DFT results

Task: estimate the DFT-HSE06 result for the RbAmO2F2(11-20) surface [R-3m, rhombohedral] (8.5-Å-thick slab) (remark: doubtful).
Answer: calculated band gap 2.90 eV

Q: What does DFT-HSE06 give for AgCu [Cmmm, orthorhombic]?
A: The calculated band gap is 0.00 eV.

Task: estimate the WC result for a (10-10)-oriented film of K2AlF6 (around 10 Å in thickness, indices relative to the ordered structure's axes).
Answer: calculated band gap 0.00 eV

Q: What does WC give for MgSc2Sn2 [P4/mbm, tetragonal]?
A: The calculated band gap is 0.00 eV.

Q: What does DFT-PBEsol give for Hf3Pt [Pm-3n, cubic]?
A: The calculated band gap is 0.00 eV.

Q: What does GW (G₀W₀@HSE06) give for ordered Ba0.5Ca0.5As0.5P0.5 [P3m1, trigonal]?
A: The calculated band gap is 1.06 eV.

Task: estimate the DFT-HSE06 result for the Ca6AuZn5(010) surface [Cmmm, orthorhombic] (15.3-Å-thick slab).
Answer: calculated band gap 0.00 eV

Q: What does DFT-HSE06 give for the Ta6Nb5(001) surface [C2/m, monoclinic] (6.2-Å-thick slab)?
A: The calculated band gap is 0.00 eV.

Task: estimate the DFT-PBEsol result for a (001) film of HfAg (about 13 Å thick, with Zr for the outermost Hf).
Answer: calculated band gap 0.00 eV

Task: estimate the mBEEF result for InSn2Sb [I-42d].
Answer: calculated band gap 0.00 eV

Task: estimate the DFT (LDA) result for the Mg4Sc3Ag(110) surface [P4/mmm, tetragonal] (9.8-Å-thick slab).
Answer: calculated band gap 0.00 eV

Task: estimate the DFT-HSE06 result for the (001) surface of Ba4Bi2S [C2/m] (8.4 Å film).
Answer: calculated band gap 0.91 eV